DFT results

[r2SCAN-D4//ωB97X-D3(BJ)] reaction Cr(CO)5(N2)(g) + e⁻ → Cr(CO)5(g) + N2⁺(g) + 2e⁻: thermochemical threshold energy at 0 K = 16.58 eV